DFT results

Calculations on an isolated pair of neutral Se atoms (lowest electronic state found, head-on collision, by centre-of-mass energy) with scalar-relativistic ωB97M-V (remark: not checked against measurements) yield a distance of closest approach at 1 eV of 1.724 angstrom, a distance of closest approach at 3 eV of 1.664 angstrom, a distance of closest approach at 10 eV of 1.528 angstrom, a distance of closest approach at 30 eV of 1.334 angstrom, a distance of closest approach at 100 eV of 1.067 angstrom and a distance of closest approach at 300 eV of 0.824 angstrom.
With scalar-relativistic PBE0, we obtain for a free pair of neutral boron and lutetium atoms (lowest electronic state found, head-on collision, by centre-of-mass energy) (remark: not checked against measurements) a distance of closest approach at 1000 eV of 0.410 angstrom and a distance of closest approach at 3000 eV of 0.2674 angstrom.
Calculations on a free pair of neutral arsenic and lutetium atoms (lowest electronic state found, head-on collision, by centre-of-mass energy) with scalar-relativistic CCSD(T) (remark: not checked against measurements) yield a distance of closest approach at 1 eV of 1.909 angstrom, a distance of closest approach at 3 eV of 1.825 angstrom, a distance of closest approach at 10 eV of 1.643 angstrom, a distance of closest approach at 30 eV of 1.404 angstrom, a distance of closest approach at 100 eV of 1.133 angstrom and a distance of closest approach at 300 eV of 0.892 angstrom.
Calculations on a free pair of neutral nickel and krypton atoms (lowest electronic state found, head-on collision, by centre-of-mass energy) with scalar-relativistic PBE0 (remark: not checked against measurements) yield a distance of closest approach at 1000 eV of 0.582 angstrom and a distance of closest approach at 3000 eV of 0.404 angstrom.
Calculations on a free pair of neutral yttrium and bismuth atoms (lowest electronic state found, head-on collision, by centre-of-mass energy) with scalar-relativistic MP2 (remark: not checked against measurements) yield a distance of closest approach at 300 eV of 0.999 angstrom, a distance of closest approach at 1000 eV of 0.742 angstrom and a distance of closest approach at 3000 eV of 0.538 angstrom.
Calculations on a free pair of neutral vanadium and hafnium atoms (lowest electronic state found, head-on collision, by centre-of-mass energy) with scalar-relativistic ωB97M-V (remark: not checked against measurements; lacks spin-orbit coupling, which matters here) yield a distance of closest approach at 1 eV of 1.738 angstrom, a distance of closest approach at 3 eV of 1.636 angstrom, a distance of closest approach at 10 eV of 1.473 angstrom, a distance of closest approach at 30 eV of 1.280 angstrom and a distance of closest approach at 100 eV of 1.044 angstrom.
With scalar-relativistic LDA, we obtain for a free pair of neutral copper and krypton atoms (lowest electronic state found, head-on collision, by centre-of-mass energy) (remark: not checked against measurements) a distance of closest approach at 1 eV of 1.918 angstrom, a distance of closest approach at 3 eV of 1.740 angstrom, a distance of closest approach at 10 eV of 1.510 angstrom, a distance of closest approach at 30 eV of 1.277 angstrom, a distance of closest approach at 100 eV of 1.015 angstrom and a distance of closest approach at 300 eV of 0.801 angstrom.
With scalar-relativistic Hartree-Fock, we obtain for an isolated pair of neutral Y atoms (lowest electronic state found, head-on collision, by centre-of-mass energy) (remark: not checked against measurements) a distance of closest approach at 1000 eV of 0.645 angstrom and a distance of closest approach at 3000 eV of 0.4627 angstrom.